First-principles data

RbFeBr3 (space group C2/c); r2SCAN+U+rVV10; field gradient Vzz (Rb): 1.37 ×10²¹ V/m²; field gradient's asymmetry (Rb): 0.58; quadrupole coupling size (Rb): 4.41 MHz; highest NQR line (Rb): 2.33 MHz; field gradient Vzz (Fe): 18.3 ×10²¹ V/m²; field gradient's asymmetry (Fe): 0.23
RbCaMn2I8 (space group P-3); r2SCAN+U+rVV10; electrons per atom (filled shells, Rb 4p): 6.0; band centre from the Fermi level (filled shells, Rb 4p): -10.45 eV; electrons per atom (filled shells, Mn 3d): 5.3; band centre from the Fermi level (filled shells, Mn 3d): -3.66 eV; electrons per atom (filled shells, I 5p): 5.5; band centre from the Fermi level (filled shells, I 5p): -1.46 eV